SbFeO2F2 (C2/c) was studied in DFT-PBEsol (remark: doubtful: two programs disagree under PBEsol), where its theoretical max. energy gap near E_F equals 0.570 eV and its theoretical energy separation between the highest filled and lowest empty states equals 0.570 eV.
Within DSH, CsCaBr3 (Cmcm) (remark: doubtful: the step to a band edge, which was taken from another method's bands, may not hold here) is found to have a theoretical max. energy gap near E_F of 7.218 eV and a theoretical energy separation between the highest filled and lowest empty states of 7.218 eV.
SiCl2 (Pnma) was studied in LAK, where its theoretical max. energy gap near E_F equals 2.376 eV and its theoretical energy separation between the highest filled and lowest empty states equals 2.376 eV.
The V_Br^0 defect (site 1 of 4) in PBr5 (Pbcm) (calculated in a cell of 48 atoms) was studied in TM, where its theoretical max. energy gap near E_F equals 1.494 eV and its theoretical energy separation between the highest filled and lowest empty states equals 0.442 eV.
Cl substituting for O (site 4 of 4) in Cs2V5O13 (I4mm) (1 in 26) was studied in hybrid DFT (HSE06), where its theoretical max. energy gap near E_F equals 2.475 eV, its theoretical energy separation between the highest filled and lowest empty states equals 2.475 eV, its total magnetic moment per cell equals 3 Bohr magnetons and its maximum atom-resolved spin moment equals 0.760 Bohr magnetons.
The Fe_Si defect in Ba3SiO5 (I4/mcm) (1 of 4 replaced) was studied in DFT (r2SCAN) (remark: doubtful: the run may have ended in a false, metastable or unconverged electronic or spin state), where its theoretical max. energy gap near E_F equals 1.653 eV and its theoretical energy separation between the highest filled and lowest empty states equals 0.000 eV.
Within hybrid DFT (HSE06), half-Heusler TiPtGe (F-43m) is found to have a theoretical max. energy gap near E_F of 1.634 eV and a theoretical energy separation between the highest filled and lowest empty states of 1.634 eV.
The Sc_Y^0 defect (site 1 of 2) in Y3Sc2InN6 (P-3m1) (calculated in a cell of 36 atoms) was studied in hybrid DFT (HSE06), where its theoretical max. energy gap near E_F equals 1.421 eV and its theoretical energy separation between the highest filled and lowest empty states equals 1.421 eV.